formula; symmetry; case; method; result
Mg₄S₂SeTe; Cm, monoclinic; -; SG4; volume per atom 25.7 Å^3/atom
Cu₈NbTaTi₂; C2/m, monoclinic; -; PBEsol; electronic density of states near the Fermi level (within about 0.4 eV) 0.442 states/eV per atom
Pb₂P₂Te₅; P3̄m1, trigonal; -; LDA; "stiffness matrix element C44 51.18 GPa; Hill-averaged Poisson ratio 0.236"
Mo₃Nb₂Hf; Cmmm, orthorhombic; in the TaNb₂Mo₃ lattice; r2SCAN; "electronic density of states near the Fermi level (within about 0.2 eV) 0.842 states/eV per atom; free-carrier plasma energy averaged over all directions 7.379 eV; direction-averaged ρλ 6.615 10⁻¹⁶ Ω m²"